When a SrTiO3–BaTiO3 perovskite superlattice with (111) orientation (alternating layers 1 and 1 cation planes thick, mechanically free) is calculated with HSE06 on r2SCAN+rVV10 geometries (remark: not checked against measurements), the E_form from 0.5 perovskite-type SrTiO3 and 0.5 perovskite-type BaTiO3 is 45.2 meV per formula unit.